1. an extra Sb atom in phosphosilicate glass with one P to eight Si, charge +1, Fermi level at mid-gap, mean over cells' lowest sites: r2SCAN+rVV10 on r2SCAN geometries (remark: not checked against measurements; the glass is a bond-switching model) solution energy with bulk antimony as the reference state 2.44 eV, solution energy relative to a free Sb atom -0.36 eV
2. TaN [P-62m], Fe on N's site: optB86b-vdW on r2SCAN geometries (remark: not checked against measurements; may not be converged with the cell's size) heat of solution of iron (references: bulk Fe, N$_{2}$) 6.31 eV
3. dimolybdenum carbide (Mo$_{2}$C) [Pbcn, no. 60], Os$_{i}$: RPBE on r2SCAN geometries (remark: not checked against measurements) E$_{sol}$(Os) vs. bulk Os 6.09 eV
4. tantalum hemicarbide (Ta$_{2}$C) [P$\bar{3}$m1, no. 164], Ti$_{Ta}$, rich limits from the elemental reference phases or the onset of spontaneous vacancy formation, neglecting secondary compound phases: RPBE on r2SCAN geometries (remark: not checked against measurements) defect formation energy of dissolved Ti, Ta-rich chemical potentials, bulk Ti reference -0.12 eV, defect formation energy of dissolved Ti, C-rich chemical potentials, bulk Ti reference -1.11 eV